{"formula": "B2 C2 Ca1", "sg": "I4/mcm, no. 140", "xc": "r2SCAN+rVV10", "elastic shear modulus [GPa]": 105, "Young's modulus [GPa]": 254}
{"formula": "potassium zinc antimonide KZnSb", "sg": "P6₃/mmc, no. 194", "xc": "r2SCAN", "enthalpy of formation [eV/atom]": -0.52}
{"formula": "zirconium tin oxide Zr₃SnO₈", "sg": "P1, no. 1", "xc": "evGW0 from r2SCAN", "smallest direct gap from eigenvalue self-consistent GW0 [eV]": 5.74}
{"formula": "Mn3 O12 Se4", "sg": "P-1, no. 2", "xc": "r2SCAN+U+rVV10", "elastic shear modulus [GPa]": 16, "Young's modulus [GPa]": 41}
{"formula": "Sc-Os-Cu compound Sc₃OsCu₂", "sg": "P-3m1, no. 164", "case": "(0001) slab", "xc": "r2SCAN", "vacuum work function [eV]": 3.21}
{"formula": "corundum-type Mg₄Nb₂O₉", "xc": "r2SCAN", "bulk modulus B_0 [GPa]": 160}
{"formula": "V-Mn-Ga compound V₂MnGa", "sg": "Immm, no. 71", "xc": "r2SCAN", "elastic shear modulus [GPa]": 69, "Young's modulus [GPa]": 169}
{"formula": "Cd3 Se1 Te2", "sg": "P3m1, no. 156", "xc": "r2SCAN+rVV10", "net spin moment [μB per atom]": 0.00}
{"formula": "beta-tellurium trioxide", "xc": "r2SCAN+rVV10", "enthalpy of formation [eV/atom]": -1.01, "observed": "formation enthalpy = -352 kJ/mol, or -0.911 eV/atom"}
{"formula": "dimorphite (tetraarsenic trisulfide)", "xc": "r2SCAN+rVV10", "elastic shear modulus [GPa]": 6, "Young's modulus [GPa]": 16}
{"formula": "silver mercury fluoride AgHgF₃", "sg": "R3c, no. 161", "xc": "AFQMC on cohesion (against r2SCAN)", "AFQMC correction to E_coh [eV/atom]": -0.06}
{"formula": "Cu1 Mn1 O6 Te1", "sg": "Pc, no. 7", "xc": "r2SCAN+U", "average volume per atom [Å³/atom]": 10.3}